At the CCSD(T)//ωB97X-D3(BJ) level, gaseous GeH2F2 (name: difluorogermane) (remark: not checked against measurements) shows a first adiabatic ionization energy of 12.24 eV, an adiabatic electron affinity E$_{ea}$ of 0.01 eV and a vertical electron detachment energy of the anion of 2.46 eV. At the harmonic transition-state theory on rev-vdW-DF2 level, cyclo[CH(SiCl$_2$)CHCHCHCH]* → Cp(ads) + SiCl$_2$* on the Ni/Si-terminated (111) surface of NiSi (remark: this method missed its lab check on barriers; the barrier may be too low, as DFT didn't follow the whole path) shows a log10 of the forward rate constant in s⁻¹ at 200 °C of 6.9, a log10 of the forward rate constant in s⁻¹ at 300 °C of 8.0, a log10 of the forward rate constant in s⁻¹ at 400 °C of 8.8 and a lg(k$_{rev}$/s⁻¹) at 300 °C, site-normalised, unit coverages of 5.7. According to rev-vdW-DF2, Cr on W's site beside O on Se's site in free-standing monolayer 2H-WSe2 (remark: such values missed their lab check) has a double acceptor level (1-/2-) above E$_v$ of 2.44 eV, a double acceptor level (1-/2-) below E$_c$ of -0.84 eV and an ε(-1/-2) vs. vacuum of -2.87 eV. At the binary-encounter-Bethe (BEB) theory on Hartree-Fock orbitals with an ωB97M-V threshold level, gaseous BH2(OEt) (name: ethoxyborane) (remark: not checked against measurements) shows an electron-impact total ionization cross section (TICS) at 100 eV of 8.89 Å², an electron-impact total ionization cross section (TICS) at 200 eV of 7.21 Å², an electron-impact total ionization cross section (TICS) at 500 eV of 4.30 Å² and an electron-impact total ionization cross section (TICS) at 1000 eV of 2.62 Å². At the PBEsol on rescaled r²SCAN geometries level, a freestanding [0001]-oriented nanowire, 1.18 nm in diameter, of MoP (molybdenum monophosphide) in #187 (24 atoms per repeat, as Mo12P12, 300 K, current along the wire) (remark: not checked against measurements) shows a ballistic Landauer conductance of 10.5 G₀, an area-normalized ballistic conductance of 0.756 ×10¹⁵ S/m², a conductance per unit cross section relative to bulk in the ballistic limit of 0.997 and a conductivity relative to bulk at the same constant relaxation time of 0.610. At the r²SCAN+rVV10 with HSE06 band edges level, P on Se's site in gamma-InSe in R3m (on the 3a site with 3 In neighbours at a mean 2.65 Å) (remark: this method missed its lab check) shows a highest stable charge state of 0.00 e and a minimum stable charge state of -1 e. According to RPBE//r²SCAN+rVV10, the etch step (*Ge)2(*SiF)SiF + F2(g) → (*Ge)2SiF2 + *SiF2 (F2 breaking the Si-Si dimer bond; Ge in place of two of the site's Si neighbours) on Si(100)-(2×1), with one F on each dimer atom (1.18 nm² cell) (remark: not checked against measurements) has a reaction energy with the separated reactants as the zero of energy of -7.26 eV. According to ωB97M-V without VV10//ωB97X-D3(BJ), gaseous Cu(OtBu) (name: (tert-butoxo)copper) has a permanent dipole moment of 3.70 D. At the RPBE//r²SCAN+rVV10 level, the etch step *AuCl + *Cl → AuCl2(g) (the Au is an adatom, and takes Cl from the terrace) on Au(111) with 5.2 Cl per nm² on its terrace (1.16 nm² cell) (remark: not checked against measurements; the open-shell product is less sure) shows a net reaction energy after product desorption of 0.52 eV and an energy change on desorption of the gaseous product of 1.14 eV. According to r²SCAN+rVV10, Mg-Si co-doped wurtzite AlN with 8.33% Mg and 8.33% Si on the cation sites ((0001) film at +2% biaxial strain, one quasi-random Al40Mg4Si4N48 cell) has an ECN of N of 3.8 and a mean interatomic distance from N to its bonded neighbors of 1.898 angstrom. At the r²SCAN on HSE06 geometries level, Mg on Al's site next to interstitial H in α-Al2O3 in R-3c (charge -1, spin 1/2, about C3 symmetry, nucleus: Mg with 1 H at 1.90 Å and 6 O at 1.99 to 2.07 Å, part of the defect, 1.9 Å from the atom with the most spin) (remark: this charge is never the stable one) shows a ²⁵Mg NQCC of 0.37 MHz and a Voronoi atomic spin population ρ of 0.005 electrons. At the LAK on r²SCAN geometries level, an O atom (bonded to 4 In; 2.90 Å from the defect) at interstitial H (charge -1; as a hydroxyl; nearest metals In at 2.6 Å, Zn at 2.6 Å, In at 2.7 Å, In at 2.8 Å and Zn at 2.9 Å) in amorphous In-Ga-Zn-O (In:Ga:Zn = 10:1:1) (remark: such values missed their lab check; a learned potential made the glass; it may ionize in a larger cell; metals trap two of the electrons, and in HSE06 such forms are almost never as stable as charge +1) shows a ¹⁷O QCC (C_Q) of 3.53 MHz. At the r²SCAN+rVV10 level, Sc-substituted wurtzite GaN (25% cation-site substitution) ((0001) film at +2% biaxial strain, one quasi-random Ga36Sc12N48 cell) shows a volume per cation site of 24.50 Å^3, a unit-cell c/a ratio of 1.529, a u$_{avg}$ (wurtzite internal parameter) of 0.3919 and a σ$_{in}$-plane, mean (+ tensile, − compressive) of 6.3 GPa. At the r²SCAN+rVV10 level, a capacitor at V = 0 (film: wurtzite AlN (0001), both electrodes: TaC (111) with C termination) (8 cation planes thick, rock-salt TaC strained to fit the film, abrupt single-domain model, planes counted from the interface that the polarization points away from) (remark: not checked against measurements) shows an average cation charge from Bader analysis in cation layer 1 of 2.40 e, an average cation charge from Bader analysis in cation layer 2 of 2.39 e, an average cation charge from Bader analysis in cation layer 3 of 2.40 e, an average cation charge from Bader analysis in cation layer 4 of 2.40 e, an average cation charge from Bader analysis in cation layer 5 of 2.40 e and an average cation charge from Bader analysis in cation layer 6 of 2.40 e. According to RPBE-D3//r²SCAN+rVV10, O$_2$ on Ge(100)-(2×1) with each dimer atom capped by a single Cl (coverage 0.78 per nm², intact) (remark: not checked against measurements; distant slab atoms move, so it may depend on the cell's size; at best metastable, as a reacted form is lower in r2SCAN+rVV10; a bond of the surface opens) has an adsorption energy, defined as E(adsorbate/surface) − E(surface) − E(free adsorbate) of 0.05 eV. According to rev-vdW-DF2//r²SCAN+rVV10, the reaction Zn* + 2 Cl* + CH3CN(g) → Zn vacancy + ZnCl2(CH3CN)(g) at a top Zn atom (originally bonded to 4 Cl) on δ-ZnCl$_2$(100) surface (1.82 nm² cell) (remark: not checked against measurements) has an overall reaction energy, normalized per atom removed of 1.69 eV. At the r²SCAN+rVV10//rev-vdW-DF2 level, CHNH$_2$* → NH$_2$* + CH* on Al-terminated θ-CuAl$_2$(001) (remark: not checked against measurements) shows a ΔE$_{rxn}$ (species adsorbed separately) of -0.98 eV. According to ωB97X-D3(BJ), the product complex of the vapor-phase ligand redistribution WO₂Cl₂ + Si₂H₆ → WH(O)₂Cl + SiH₃SiH₂Cl (singlet state) has a W-Cl bond length (bond that breaks during the reaction) of 2.88 angstrom, a MBO of the W–Cl bond that breaks in the reaction of 0.23, a Si-H bond length (bond that breaks during the reaction) of 3.94 angstrom, a MBO of the Si–H bond that breaks in the reaction of 0.00, a W-H internuclear distance for the bond formed in going from reactants to products of 1.71 angstrom and a Mayer bond order of the new W–H bond made by the reaction of 0.97. According to rev-vdW-DF2, an ordered monolayer of the phosphonic acid C6H6F9O3P (R-PO(OH)2 → RPO3H* + ½ H2, R = 1H,1H,2H,2H-perfluorohexyl) on adsorbate-free W(110) surface (2.36 molecules per nm², 1 per cell) (remark: this kind of calculation missed its lab check; such tilts were far too large) has a chain tilt θ$_t$ away from the perpendicular to the surface of 65 degrees. According to PBE0-D3(BJ)//ωB97X-D3(BJ), the gas-phase dissociative ionization e⁻ + MeCN → CMe⁺ + N + 2 e⁻ (parent molecule: acetonitrile) has a 0 K thermochemical limit for the reaction of 17.76 eV. At the B2GP-PLYP-D3(BJ)//ωB97X-D3(BJ) level, the gas-phase dissociative ionization e⁻ + Zn(CF3)2 → Zn(CF3)⁺ + CF3 + 2 e⁻ (remark: not checked against measurements) shows a 0 K thermochemical limit for the reaction of 11.19 eV. At the ωB97M-V//ωB97X-D3(BJ) level, the gas-phase ion-pair formation e⁻ + Ti(vinyl)(OMe)3 → Ti(vinyl)(OMe)2⁺ (rearranged) + OCH3⁻ + e⁻ (remark: not checked against measurements) shows a 0 K thermochemical limit for the reaction of 9.10 eV. According to HSE06, germanium substituting for silicon (Ge$_{\mathrm{Si}}$) in 3C-carborundum (in its lowest form at each charge) (remark: not checked against measurements) has an isotropic elastic dipole in charge state 0 (positive for lattice expansion) of 4.3 eV. According to transition-state theory on rev-vdW-DF2//r²SCAN+rVV10, pentakis(dimethylamido)tantalum adsorbed on a full inhibitor layer of acetic acid (bound by AcOH → C2H3O2* + ½ H2; 7.6 per nm²) on Ru(0001) (clean surface) (1.57 nm² cell, gas at 10 Pa) (remark: not checked against measurements; with estimated vibrations) has a log10 of the equilibrium site occupancy (fraction of sites) by the intact molecule at 250 °C, neglecting reactions of -11.5. According to HSE06 ΔSCF on r²SCAN geometries, bismuth substituting for gallium (Bi$_{\mathrm{Ga}}$) in monoclinic gallium sesquioxide (charge +2, on the Ga site with 6 O at 1.94 to 2.07 Å, atom: O with 3 Ga at 1.92 to 2.16 Å and 1 Bi at 2.14 Å, 2.1 Å from the defect) (remark: such values missed their lab check) has an O 1s core-level shift relative to the same site in the perfect crystal of 1.22 eV and an O 1s core-level binding energy shift relative to the average over O sites in the perfect crystal of 1.32 eV. At the r²SCAN level, a Ga atom (neighbours O at 1.83, 1.85, 1.89 and 1.92 Å; nearest metal Zn at 2.93 Å; 4.14 Å from the defect) at an O vacancy (charge +1; the missing O was bonded to 1 Ga and 2 Zn; nearest metals Zn at 1.7 Å, Ga at 1.9 Å, Zn at 2.1 Å, Ga at 3.1 Å and Ga at 3.4 Å) in amorphous gallium-zinc oxide (1:1 Ga:Zn) (remark: not checked against measurements; a learned potential made the glass; this method's Ga and In couplings were 30 to 70% too small in two measured radicals; the isotropic part lacks core polarization; this form is never the stable one in HSE06) shows an a$_{iso}$ for ⁶⁹Ga of 52.4 MHz, a gallium-69 principal hyperfine value of least magnitude of 50.1 MHz, an intermediate-magnitude principal component of the gallium-69 hyperfine interaction of 50.3 MHz and a ⁶⁹Ga HFC tensor principal value of greatest magnitude of 56.9 MHz. According to PBE0-D3(BJ), gaseous SeCl(NMe2) has a dipole moment μ of 2.91 D, an ε$_{HOMO}$ of -6.57 eV, a computed HOMO–LUMO gap of 4.83 eV, an E$_{ZPE}$ of 220.2 kJ/mol, a S° at T = 298 K of 356 J/(mol K) and a harmonic wavenumber of the strongest infrared band of 3017 cm-1. At the rev-vdW-DF2 level, a 2-atom Cu cluster on hydroxylated monoclinic HfO2(-111), with 2.3 terminal OH and 2.3 bridging OH per nm² (lowest form found, unreacted with the surface) (remark: the same calculation in r2SCAN+rVV10 missed its lab check) shows an energy released per atom when isolated adatoms aggregate into the cluster (positive if exothermic) of 1.09 eV, an energy to remove one atom from the cluster as an isolated adatom of 2.17 eV, a ΔE per atom relative to bulk metal of 1.44 eV and an average binding energy per atom of the supported cluster, free-atom reference (positive = bound) of 2.15 eV. At the LAK level, Pd$_2$Be in #139 (r2SCAN structure) shows an average Fermi velocity of 9.76 ×10⁵ m/s. At the CCSD(T)//PBE0-D3(BJ) level, the gas-phase reaction TiBr4 → TiBr3 + Br (remark: not checked against measurements) shows a Δ$_r$H(298 K) of 316.0 kJ/mol. According to LAK on r²SCAN geometries, an O atom (bonded to 2 In and 2 Zn; 2.75 Å from the defect) at interstitial H (charge -1; as H on metal; nearest metals In at 1.8 Å, Zn at 2.3 Å, Zn at 2.6 Å, Zn at 2.7 Å and In at 3.2 Å) in amorphous indium-zinc oxide (1:1 In:Zn) (remark: such values missed their lab check; a learned potential made the glass; usually not the lowest form at this charge) has a ¹⁷O QCC (C_Q) of -1.48 MHz. At the r²SCAN level, V_O in TaN(001)/a-Al$_2$O$_3$/TaN(001) with 4.8×10¹⁴ cm⁻² extra O (7.8 Å from the electrode's outer plane at interface 1, in the amorphous Al2O3, at a site bonded to 3 Al, 8.0×10¹³ per cm²) (remark: one site in one model; includes a wider rearrangement of the stack; a lone defect's would differ; not checked against measurements) shows an E^f at E$_F$ of the metal electrode, vs. O$_2$ molecules of 6.08 eV, an O scavenging energy with the electrode interior taking up this site's O interstitially (negative = energy gain) of 5.09 eV and a reaction energy for moving this site's oxygen atom to the nearer interface (negative = exothermic) of 3.19 eV.